The band of the Hf-Cl stretch of Cl bonded to Hf (one mode per cell) at the reacting site after the step Hf-O-H* + HfCl4 → Hf-O-HfCl3* + HCl (earlier: HfCl4 binds at O-H and loses Cl as HCl, then H2O replaces the grafted group's Cl with OH, releasing HCl (three times)) on α-cristobalite SiO2(101) with 4.9 single silanols per nm² (1.6 nm² cell) was studied in r2SCAN+rVV10 (remark: the product may have lower forms; less sure, as it couples to atoms that were held), where its share of the named motion in the band equals 75 %.

a bilayer of H-WSeTe (Se-W-Te from the bottom) in AbA CaC stacking (registry given bottom first, anions in caps) was studied in HSE06 on r2SCAN+rVV10 geometries (remark: not checked against measurements), where its theoretical band gap equals 1.1 eV.

The reaction BCl3(g) → BCl2* + Cl* (dissociative adsorption) at the two atoms of the upper terrace's last dimer (bare Si and bare Si) on 2×1-reconstructed Si(001) with rebonded SB steps, otherwise H-terminated (slab model with a 4.73 nm² lateral cell) was studied in transition-state theory on RPBE//r2SCAN+rVV10 (remark: r2SCAN+rVV10 missed its lab check on barriers; a bare dimer is flat rather than buckled in some state; a barrierless path may exist), where its log10 of the rate of crossing the barrier in s⁻¹ (from the gas at 1 Torr, per free site, 400 °C) equals -0.1, its log10 of the rate of crossing the barrier in s⁻¹ (from the gas at 1 Torr, per free site, 600 °C) equals 0.5, its log10 of the rate of crossing the barrier in s⁻¹ (from the gas at 1 Torr, per free site, 800 °C) equals 0.9 and its log10 of the rate of crossing the barrier in s⁻¹ (from the gas at 1 Torr, per free site, 1000 °C) equals 1.3.

diffusion of the pair of substitutional S and a vacancy on Si sites along the (113) twin boundary in C54 TiSi2 (a shortest, c longest) was studied in r2SCAN (remark: not checked against measurements), where its segregation energy from the same defect in bulk TiSi2 (negative if bound) equals -1.84 eV.

Within ωB97X-D3(BJ), the metathesis reaction Co(CH2CHCH2)(CO)3 + AlI3 → CoI(CO)3 + Al(CH2CHCH2)I2 in the gas phase is found to have a transition-state entropy at 298 K and 1 bar (relative to the separated reactants, singlet path, step 1 of 2) of -197.2 J/(mol K) and a zero-point contribution to the transition-state enthalpy (relative to the separated reactants, singlet path, step 1 of 2) of 2.2 kJ/mol.

the reactant complex of the gas-phase oxidative addition Ru(C6H6) + PH3 → RuH(C6H6)(PH2) (triplet) was studied in ωB97X-D3(BJ), where its P-H distance (bond that the reaction breaks) equals 1.42 Å, its P-H Mayer bond order (bond that the reaction breaks) equals 0.94, its Ru-P distance (bond that the reaction forms) equals 2.29 Å, its Ru-P Mayer bond order (bond that the reaction forms) equals 0.87, its Ru-H distance (bond that the reaction forms) equals 3.22 Å and its Ru-H Mayer bond order (bond that the reaction forms) equals 0.00.

The ligand transfer F* + Sn(CH3)4 → CH3* + SnF(CH3)3, which hands CH3 to a top Hf atom (originally bonded to 6 F) on (100) facet of HfF4 (periodic surface cell, 1.52 nm² in area) was studied in HSE06-D3(BJ)//r2SCAN+rVV10 (remark: r2SCAN+rVV10 missed its lab check on barriers), where its activation barrier (from the adsorbed state) equals 0.59 eV, its transition-state energy (relative to the separated reactants) equals 0.07 eV and its reverse barrier (from the adsorbed products) equals 0.65 eV.

An O atom (neighbours Ga at 1.91 Å (which has 4 O), Ga at 1.98 Å (4 O), Zn at 2.03 Å (4 O), In at 2.29 Å (5 O); 3.05 Å from the defect) at an O vacancy (charge +2; the missing O was bonded to 2 In and 2 Zn; nearest metals Zn at 2.2 Å, Zn at 2.2 Å, Ga at 2.7 Å, In at 2.8 Å and In at 2.9 Å) in amorphous In-Ga-Zn-O (In:Ga:Zn = 1:1:4) (broadening of 1 eV, energy axis shifted so the ZnO peak matches experiment) was studied in r2SCAN with a full core hole (remark: such values missed their lab check; a learned potential made the glass), where its onset of the O K-edge absorption (where the cross-section reaches 0.25 Mb) equals 532.49 eV, its centroid of the O K-edge absorption (over 528 to 548 eV) equals 538.62 eV, its peak energy of the O K-edge absorption (1st of 3 peaks) equals 534.8 eV, its peak energy of the O K-edge absorption (2nd of 3 peaks) equals 539.2 eV and its peak energy of the O K-edge absorption (3rd of 3 peaks) equals 540.8 eV.

Within r2SCAN, the recoil ejection of O from the surface of bare rutile SnO2(110) (kick 25° from the outward normal at a random open azimuth to the O atom, which has 2 O-Sn bonds to the surface and is outermost, 1.29 nm² cell at 0 K) is found to have a mean length of its O-Sn bonds to the surface (before the kick) of 1.98 Å, a Bader charge of the kicked O (before the kick) of -1.19 e and a mean Bader charge of the Sn bonded to it (before the kick) of 2.51 e.

A Si dangling bond (backed by three N) (charge -1; 5.2 Å into the amorphous Si3N4 from the interface at the N face (000-1) of GaN; nearest its centre are Si at 0.0 Å, N at 1.8 Å and N at 1.8 Å) in a stack of Si3N4 on the polar faces of GaN was studied in PBEsol on HSE06 geometries (remark: atoms' shifts narrowly missed their lab check; one small model of the interface), where its initial-state Si 2p binding-energy shift caused by the defect (one atom 3.5 Å from the defect's centre) equals -0.43 eV and its initial-state N 1s binding-energy shift caused by the defect (one atom 3.6 Å from the defect's centre) equals -0.40 eV.

diffusion of titanium in bulk iridium was studied in PBEsol (remark: the same calculation in r2SCAN missed its lab check), where its activation energy including any defect formation equals 4.80 eV.

Within rev-vdW-DF2, breakdown of Hf(NH2)I4 already adsorbed on Hf/N-terminated HfN(100) into HfI4* and NH2* is found to have a Hf-N distance in the transition state (breaking bond) of 2.95 Å, a magnitude of the transition state's imaginary frequency (rigid slab) of 177 cm-1, a net Bader charge on the adsorbate in the transition state of -1.29 e and a zero-point correction to the forward barrier of -0.01 eV.

Si replacing In adjacent to H in an interstitial position in zinc blende indium monophosphide (charge 0, C3v symmetry, local vibrational mode: the highest of 7, mainly a stretch of Si-H) was studied in PBEsol at r2SCAN's lattice, where its harmonic wavenumber (64-site cell, one k-point) equals 1778 cm-1.

the gas-phase reaction Hf(CH3O)3Cp + cyclo[OSiH2OSiH2OSiH2] → Hf(OSiH2OSiH2OSiH2OCH3)(CH3O)2Cp (second reactant: a molecular model of a siloxane ring of three Si; surface modeled: silica) was studied in transition-state theory with Eckart tunneling on ωB97M-V//ωB97X-D3(BJ) (remark: not checked against measurements; overstated, as the saddle lies below the reactants), where its log10 of the reaction probability per collision (100 °C, high-pressure limit) equals -2.3.

Within HISS, a Ge dangling bond (backed by two Ge and one Si) with B in place of the Ge near the interface of SiO2 on relaxed Si0.25Ge0.75(001) (0.5 Å into the Si0.25Ge0.75 from interface 2) (remark: one site in one model; shallow levels aren't counted) is found to have a stable charge with the Fermi level at the VBM of Si0.25Ge0.75 of 0.00 e and a stable charge with the Fermi level at the CBM of Si0.25Ge0.75 of -1 e.

Within HSE06 ΔSCF, a Si atom (bonded to 1 H at 1.61 Å and 3 Si at 2.34 to 2.38 Å; bonded to the added H; 4.6 Å into the Si from the interface) at interstitial H (charge +1; 5.4 Å into the Si from the interface) in a stack of Si4O5N2 on (001) silicon (remark: atoms' shifts narrowly missed their lab check; one small model of the interface; the frozen core made Si's shifts 12% too large in test molecules) is found to have a core-level Si 2p binding-energy shift (relative to the mean line inside the Si without the defect) of 1.20 eV.